DFT results

1. Ba2Pt2BCl2 in I4/mmm, temperature: 300: PET-OMat, anharmonic (SCPH), on a structure that the potential relaxed and DFT didn't minimum static SCPH frequency in the supercell at 300 K with a machine-learning interatomic potential -30 1/cm, static-limit frequency of the lowest-lying mode that doubles the unit cell, from SCPH at 300 K with a machine-learned force field -30 1/cm, lattice anharmonicity σ from SCPH calculations at 300 K with a machine-learned force field 0.35